DFT results

crystal  space group  theory  result  measured
antifluorite dimagnesium plumbide  -  DFT-r2SCAN  density 5.37 g/cc; decomposition energy ΔEd (compound minus competing phases) -51 meV per atom; E_coh 2.25 eV atom⁻¹  density 5.1 g/cm³ (antifluorite)
2H-tungsten disulphide  -  r2SCAN+rVV10  exfoliation energy (E_exf) 22.8 meV Å⁻²  -
Ga24O48Si5Ti  P2/m  r2SCANh  ΔHf -2.29 eV atom⁻¹  -
Pd2RaSb  Pnma  DFT-r2SCAN  atomic volume 25.2 Å3/atom  -